DFT results

WP2 (space group Cmc21), (010) surface, 5.6 Å film; GGA-PBEsol; E_vac − EF: 5.1 eV
Fe2MoB4 (001) surface (space group Immm, #71), 12.5 Å thin film; r²SCAN (remark: doubtful); E_vac − EF: 4.3 eV